DFT (r2SCAN) gives EuIrAgH<sub>6</sub> in F-43m an other spins edge below the valence band top of 2.95 eV and an other spins edge above the conduction band bottom of 0.15 eV.
r²SCAN+U gives TlInNpCl<sub>6</sub> in P4<sub>2</sub>nm an other spins edge below the valence band top of 0.31 eV and an other spins edge above the conduction band bottom of 0.72 eV.